DFT results

At the r2SCAN+SOC level, neutral Mg on the Ru site in MgRuAs in #62 (relative to the pure elements, supercell of 24 atoms) (remark: doubtful: it includes the strain energy of another functional's geometry) shows a formation energy E_f of 0.8 eV. At the vdW-DF2 level, a neutral Ti vacancy (next to 2 Al, 2 Mo and 8 Ti) in Ti₄MoAl₃ in #8 (relative to the pure elements, supercell of 32 atoms) (remark: doubtful: it includes the strain energy of another functional's geometry) shows a formation energy E_f of 1.8 eV.